solid-state Hf(C14H18)2, molecular crystal, space group C2221, 8 formula units per primitive cell / rev-vdW-DF2 / mean Hf-C bond length 2.494 Å / shortest intermolecular C-H contact 2.51 Å / shortest intermolecular H-H contact 2.06 Å / shortest intermolecular C-C contact 3.50 Å